AbC/BcA-stacked HfSSe over SnS2 (Se, Hf and S planes from the bottom up), stacking sequence read from the bottom up, capital letters denote anions, lattice-matched by strain | DFT-LDA (remark: not checked against measurements) | valence band maximum with respect to the top-surface vacuum level -5.773 eV | conduction band minimum relative to the top vacuum level -5.387 eV
a-InGaZnO (In:Ga:Zn = 3:2:1), O atom (bonded to 2 In and 1 Ga at 1.81 to 2.13 Å), sample 3, generated by quenching, no defect introduced | r2SCAN meta-GGA (remark: such values missed their lab check; a learned potential made the glass) | ¹⁷O quadrupolar coupling constant C_Q 4.93 MHz | electric field gradient asymmetry parameter 0.69
corundum-type Ga2O3, interstitial Pt atom | HSE06 hybrid DFT (remark: the guest may have taken a host atom's site) | nearest-neighbour Pt–O distance, charge state +4 1.95 Å
atomic H adsorbed on Si-terminated NiSi2(111) precovered with 6.9 I per nm², 1.15 nm² cell | rev-vdW-DF2 | shortest interfacial H–Si bond, adsorbate H to surface Si 1.50 Å
amorphous indium gallium oxide with an atomic In:Ga ratio of 2:1, In atom (bonded to 5 O and 1 H; to 6 O without the defect; 2.31 Å from the defect) at an O vacancy holding one H (charge +1; as H on metal; the missing O was bonded to 4 In; nearest metals In at 2.1 Å, In at 2.1 Å, In at 2.4 Å, In at 2.5 Å and Ga at 3.4 Å) | HSE06 on r2SCAN geometries (remark: such values missed their lab check, which had only other elements; a learned potential made the glass) | ¹¹⁵In nuclear quadrupole coupling constant (C_Q) 223 MHz
α-cristobalite SiO2(101) surface with 4.9 single silanol groups per nm², band of the rock of CH2 bonded to C and N (mixed with the skeletal bend at CH2 bonded to two C; the 4th highest in wavenumber of 4 such; one mode per cell) at the reacting site after the step O-H* + SiMe3(NC4H8) → O-SiMe2(NC4H8)* + CH4, 1.6 nm² per periodic cell | r2SCAN+rVV10 (remark: the product may have lower forms) | share of the assigned vibration in the band 38 %
amorphous gallium zinc oxide with an atomic Ga:Zn ratio of 1:2, Zn atom (bonded to 4 O; 2.94 Å from the defect) at an O vacancy holding two H (charge +2; as one H on metal and a hydroxyl; the missing O was bonded to 1 Ga and 3 Zn; nearest metals Zn at 1.7 Å, Zn at 2.0 Å, Zn at 2.9 Å, Ga at 3.0 Å and Zn at 3.1 Å) | HSE06 on r2SCAN geometries (remark: such values missed their lab check; a learned potential made the glass; includes a lasting rearrangement of the glass) | C_Q(⁶⁷Zn) 20.3 MHz
prereaction complex for the ligand exchange TiH2Cl2(g) + AlH3(g) → TiH3Cl(g) + AlH2Cl(g), calculated as a singlet | ωB97X-D3(BJ) | ΔS(298 K, 1 bar) relative to separated reactants -143.8 J/(mol K) | titanium–aluminum interatomic distance for the additional bond joining the reactants 2.73 Å | Mayer bond index of the additional Ti–Al bond joining the two reactants 0.46 | hydrogen–aluminum interatomic distance for the additional bond joining the reactants 1.72 Å | Mayer bond index of the additional H–Al bond joining the two reactants 0.47 | q_Hirshfeld (first reactant fragment) -0.04 e